Calculated properties

In3PSb2 (space group Cmcm) was studied in LDA (remark: doubtful: it includes the strain energy of another functional's geometry), where its energy relative to the I4/mmm order equals -25.91 meV/atom.
ordered Sn<sub>0.5</sub>Si<sub>1.5</sub>GeC (space group Pm) was studied in GFN1-xTB (tight binding), where its volume equals 16 Å³/atom.